Simulation summary

compound	symmetry	method	formation energy [eV per atom]
monoclinic Na4Co3PaO8 (sodium cobalt protactinium oxide)	#12	r2SCAN+U	-2.04
hexagonal Co-Pd-Cu compound Co2Pd6Cu	#187	r²SCAN	0.03
monoclinic Al2 O6 Pb1 Si1	#15	r²SCAN	-2.79
rhombohedral Sc3Ge2 (scandium germanide)	#148	r²SCAN	-0.85
HfTiZn6	P-6m2	r²SCAN	-0.21
monoclinic Li4 Ni1 O16 P4 V3	#6	r2SCAN+U	-2.47
triclinic C14H13F2N3O2S	#2	r2SCAN+rVV10	-0.23
orthorhombic O4 Rh1 Sb1	#74	r²SCAN	-1.16
LiAg2AlF6	Fm-3m	r²SCAN	-2.68
tetragonal La-Mg-Ag-Zn compound La2MgAg3Zn4	#115	r²SCAN	-0.25
orthorhombic Mg-Zn-Ga compound Mg2Zn3Ga3	#47	r²SCAN	-0.04
monoclinic C12H12F8I2N2	#14	r2SCAN+rVV10	-0.52
SmRh2Ge2	I4/mmm	r²SCAN	-0.97
rhombohedral Ca4PuZr3N8 (calcium plutonium zirconium nitride)	#166	r²SCAN	-1.68
rhombohedral Mg-Sn compound Mg3Sn4	#166	r²SCAN	-0.01
La3IrPd	C2/m	r²SCAN	-0.70
monoclinic Cr1 O6 Pb1 Se1	#5	r²SCAN	-1.31
tetragonal MnPd7Sb2 (manganese palladium antimonide)	#139	r²SCAN	-0.41
monoclinic Ti-Ni-Bi compound Ti8NiBi2	#12	r²SCAN	-0.14
rhombohedral FeTi3Te6 (iron titanium telluride)	#148	r²SCAN	-0.68
hexagonal Mg-Ru-Rh-Sn compound Mg3RuRh2Sn3	#189	r²SCAN	-0.37
orthorhombic Ti-Ag-Ga compound Ti2AgGa3	#44	r²SCAN	-0.30
tetragonal Y-Sc-Mg compound YSc3Mg4	#123	r²SCAN	-0.05
monoclinic CsCaHgBr5 (cesium calcium mercury bromide)	#15	r2SCAN+rVV10	-1.57